Simulation summary

Formula, Space group, Functional, Remark, Result, lab value
half-Heusler ScPtSb, F-43m, TPSSh, -, calculated minimum direct energy gap 1.280 eV, -
SrZn5, F-43m, HSE06 hybrid DFT, without LO-TO splitting, maximum zone-center phonon frequency (no LO-TO splitting) 188 cm⁻¹, -
Sc2ZrN3, P-3m1, r²SCAN+SOC, -, "near-Fermi-level density of states (DOS, window half-width ≈ 0.2 eV) 0.167 states/eV per atom", -
Mg3Zn3SSe2Te3, Pm, DFT (PBEsol), -, V/N 26.6 Å^3/atom, -
BeCd2Zn2S5, Imm2, DFT (PBEsol), -, min. optical phonon freq. at Γ (imag. as negative) 45.29 cm⁻¹; ε∞ (isotropic average) 6.118; orientationally averaged refractive index in the long-wavelength limit 2.474, -
double perovskite Ba2ScNbO6, -, MACE-MPA-0 (machine-learned potential), -, V/N 14.4 Å^3/atom, -
LaIr3B2, P6/mmm, RPA@r²SCAN, doubtful: it includes the strain energy of another functional's geometry, formation enthalpy -0.62 eV atom⁻¹, -
K2HgSiS4, I-42m, HISS+SOC, -, calculated minimum direct energy gap 3.244 eV; hole effective mass (harmonic mean over directions) 1.420 m_0, -
CsMgAuTe2, Cmme, DFT (PBEsol), -, Debye temperature derived from elastic moduli 115.9 K, -
Sc2NiPtSb2, P-4m2, PET-OMAD-S (machine-learned potential), -, shear sound speed (polycrystalline) 2.683 km s⁻¹; Debye temperature derived from elastic moduli 329.2 K, -
Ti2Ru, Cmcm, PET-OMAD-S (machine-learned potential), -, formation enthalpy -0.52 eV atom⁻¹, -
CaTe, P63/mmc, HSE06 hybrid DFT, -, calculated minimum direct energy gap 2.879 eV, -
W5Mo3, Pm, EAM (force field), -, B0 277 GPa, -
Zn2SiGePAs3, P1, DFT (PBEsol), doubtful, average electron effective mass 0.16 m_0, -
Na3Ta2NbO9, Cmmm, DFT (PBEsol), doubtful, hole effective mass (harmonic mean over directions) 1.611 m_0, -
Cu2ZrS3, C2/m, r2SCAN meta-GGA, -, formation enthalpy -1.05 eV atom⁻¹, -
BaCu2SiSe2Te2, C2, PET-OMat-S (machine-learned potential), -, min. optical phonon freq. at Γ (imag. as negative) 33.51 cm⁻¹, -
B8 AlP, -, MACE-MPA-0 (machine-learned potential), without LO-TO splitting, maximum zone-center phonon frequency (no LO-TO splitting) 290 cm⁻¹, -
TiW3S6Te2, P3m1, r²SCAN+D3(BJ), without LO-TO splitting, maximum zone-center phonon frequency (no LO-TO splitting) 420 cm⁻¹, -
RuCu, P4/nmm, DFT (PBEsol), -, "ρab (phonon-limited, 300 K) 7.910 μΩ·cm; c-axis ρe-ph at 300 K 14.86 μΩ·cm; λ 0.380; electron mean free path at 300 K 7.565 nm", -
GaAlAsSb, P3m1, r2SCAN meta-GGA, -, length of lattice vector a 4.163 Å; cell length c 6.881 Å; calculated density 4.717 g cm⁻³; average nearest-neighbor distance 2.514 Å; d_min(Sb–first shell) 2.598 Å; maximum first-shell bond length around antimony 2.682 Å, -
CuGaSSe, I212121, DFT (PBEsol), -, calculated E_gap 0.47 eV, CuGaSSe (I-42d): optical gap = 1.92 eV (absorption)
SnHfSi2O8, P2/m, DFT (PBEsol), without LO-TO splitting, maximum zone-center phonon frequency (no LO-TO splitting) 890 cm⁻¹, -
SrBa3S4, R-3m, DFT (PBEsol), -, εs 13.9, -